{"compound": "niobium sulfide (Nb₂S₅)", "space_group": "C2/c, #15", "method": "DFT (PBEsol)", "lowest zone-center optical phonon frequency (negative if imaginary) [cm-1]": 25.65}
{"compound": "CuPN₂", "space_group": "I4̄2d, #122", "system": "under biaxial strain of -2.4% in the (110) plane", "method": "DFT (PBEsol)", "lowest zone-center optical phonon frequency (negative if imaginary) [cm-1]": 107.0, "average ε∞": 6.841, "n_avg (long-wavelength limit, mean over directions)": 2.615}
{"compound": "LaCo2Ga", "space_group": "R-3m", "method": "TPSS", "magnetic moment [μB/atom]": 0.6}
{"compound": "sodium zinc oxide (Na₂ZnO₂)", "space_group": "R3̄m, #166", "method": "hybrid DFT (HSE06)", "me* [m0]": 0.28}
{"compound": "IrPt₅Ge₂Si", "space_group": "Amm2, #38", "method": "DFT (r2SCAN)", "electron-phonon coupling strength λ": 0.358, "electron mean free path at 300 K [nm]": 7.558}
{"compound": "La₃As₂Se", "space_group": "Immm, #71", "system": "at the lattice parameters of La₃As₂S", "method": "DFT (LDA)", "DOS within ~0.2 eV of EF [states/eV per atom]": 0.315}
{"compound": "ScGe", "space_group": "Pnma", "method": "HISS", "computed band gap Eg [eV]": 0.0}
{"compound": "methane", "space_group": "C2/c, #15", "system": "pressurized to 2 GPa", "method": "HSE06+D3", "computed lowest direct band-gap energy E_dir [eV]": 9.546}
{"compound": "barium niobium gold arsenide (BaNbAuAs₂)", "space_group": "I4̄m2, #119", "system": "at the lattice parameters of BaNbNiAs₂", "method": "PBEsol+DMFT", "maximum long-time d-shell magnetic moment in the paramagnetic phase [Bohr magnetons]": 0.343, "largest instantaneous d-shell magnetic moment [Bohr magnetons]": 1.785, "ratio of the quasiparticle effective mass to the band mass": 1.145}
{"compound": "Mg₃STe₂", "space_group": "P3̄m1, #164", "method": "PET-OMAD-S (machine-learned potential)", "single-crystal elastic constant C44 [GPa]": 38.23, "ν_VRH": 0.254, "longitudinal wave speed cL in a polycrystal [km s⁻¹]": 4.771, "polycrystalline transverse sound velocity [km s⁻¹]": 2.738, "Debye temperature from elastic wave velocities [K]": 319.3}
{"compound": "CdZnRb₂OSe₂", "space_group": "Cm, #8", "method": "DFT (r2SCAN)", "formation enthalpy [eV/atom]": -1.2}
{"compound": "CaCu2Si", "space_group": "P63/mmc", "method": "DFT (PBEsol)", "compression modulus [GPa]": 73}
{"compound": "gallium(II) sulfide", "space_group": "Pnnm, #58", "method": "DFT (r2SCAN)", "volumetric mass density [g/cm3]": 3.700, "average nearest-neighbour interatomic distance [Å]": 2.318, "lattice constant a [Å]": 5.476, "lattice constant b [Å]": 9.135, "unit-cell parameter c [Å]": 3.653, "mean distance d_avg of the 4 nearest atoms from the Ga site [Å]": 2.357, "experiment": "GaS (hexagonal (lamellar), P63/mmc): density 3.86 g/cm³"}
{"compound": "Ga₃InP₂As₂", "space_group": "R3m, #160", "method": "DFT (r2SCAN)", "formation enthalpy [eV/atom]": -0.4}
{"compound": "Sc-Pt-Zn compound ScPt₂Zn₃", "space_group": "P6/mmm, #191", "system": "+1% biaxial strain in (0001), no Poisson relaxation", "method": "DFT (PBEsol)", "DOS within ~0.2 eV of EF [states/eV per atom]": 0.555, "E_strained − E_unstrained [meV per atom]": 3.116, "direction-averaged in-plane stress σip (positive for tension) [GPa]": 3.018}
{"compound": "copper yttrium gallium selenide (Cu₂YGaSe₄)", "space_group": "I4̄2m, #121", "method": "DFT (r2SCAN)", "atomic volume [Å³/atom]": 24}